Simulation summary

Compound	System	Method	Remark	Result
vacancy of S beside a vacancy of S in the same plane in free-standing monolayer MoSSe (Janus 2H)	-	r2SCAN+rVV10	the same atoms are lower as another defect; not checked against measurements	binding energy (positive if they attract) (between neutral defects) 0.05 eV
SnF4(001)	reaction Sn* + 4 F* + SiCl4(g) → Sn vacancy + SnF3Cl(g) + SiFCl3(g) at a top Sn atom (originally bonded to 6 F), 1.65 nm² cell	rev-vdW-DF2//r2SCAN+rVV10	r2SCAN+rVV10 missed its lab check on which materials etch	overall reaction energy per atom removed 2.38 eV